Zr3SnB5 (space group P-3m1) by DFT (r2SCAN) -> net magnetic moment μ 0.00 Bohr magnetons per atom
MnFeCo2Si6 (space group Immm) by DFT (r2SCAN) -> net magnetic moment μ 0.00 Bohr magnetons per atom
GeSi (space group P21) by DFT (r2SCAN) -> net magnetic moment μ 0.00 Bohr magnetons per atom
TiTa5C4 (space group C2/m) by DFT (r2SCAN) -> net magnetic moment μ 0.00 Bohr magnetons per atom
YFeSb2O6 (space group P-31c) by r²SCAN+U -> net magnetic moment μ 0.00 Bohr magnetons per atom
WP12O24 (space group C2/m) by DFT (r2SCAN) -> net magnetic moment μ 0.00 Bohr magnetons per atom
BaLaPdPt (space group Pmmn) by r²SCAN+rVV10 -> net magnetic moment μ 0.00 Bohr magnetons per atom
BaSi2Se5 (space group I-42d) by DFT (r2SCAN) -> net magnetic moment μ 0.00 Bohr magnetons per atom
Er4Rh3Pt9 (space group Pm-3m) by DFT (r2SCAN) (remark: 4f moments left out; the magnetic order is undecided) -> net magnetic moment μ 0.08 Bohr magnetons per atom
Li8BaPt4 (space group I4/mmm) by DFT (r2SCAN) -> net magnetic moment μ 0.00 Bohr magnetons per atom
Zr3(CN2)N3 (space group Pmmm) by DFT (r2SCAN) -> net magnetic moment μ 0.00 Bohr magnetons per atom
Sr2CoMnSi2O10 (space group P21) by DFT (r2SCAN) -> net magnetic moment μ 0.00 Bohr magnetons per atom